ωB97M-V//r²SCAN+rVV10 gives the reaction O-Zr(NMe2)3* + H → O-Zr(NMe2)2(NMeCH2)* + H2 (hydrogen abstraction by a radical; following O-H* + Zr(NMe2)4 → O-Zr(NMe2)3* + HNMe2; the grafted Zr is bonded to one O and one OH of the surface) on α-cristobalite SiO2(101) surface with a single-silanol density of 4.9 nm⁻² (1.63 nm² cell) (remark: not checked against measurements; no saddle was found) a ΔE‡_overall, largest rise from any state to a subsequent one, desorption step included of 0.19 eV.